First-principles data

We ran RPBE on r²SCAN geometries on one impact of a neutral 25 eV H atom on amorphous Si3N4 with NH2 and NH (rearranged configuration) (incident along the normal, aimed at a point 0.1 Å from the highest Si atom, on a line that passes 0.60 Å from H 0.7 Å above the top and 0.66 Å from N at the top, slab at 0 K, at the moment of the greatest force on the projectile) (remark: not checked against measurements; one trajectory, not a mean; a learned potential made the glass) and found that its relative potential energy (reference: substrate at rest, projectile far from the surface) is 18.93 eV. When one impact of a neutral 50 eV Ar atom on silicon (111) terminated atop every surface silicon atom by hydrogen, with 5.2 hydrogen per nm² exchanged for chlorine (along the normal, straight-in line passing 1.16 Å from Cl (z = +2.0 Å) and 1.16 Å from Si (z = −0.1 Å), z from the top, slab at 0 K, when the projectile feels its largest force) is calculated with r²SCAN+rVV10 on r²SCAN geometries (remark: not checked against measurements; one trajectory, not a mean), the relative potential energy (reference: substrate at rest, projectile far from the surface) is 13.29 eV.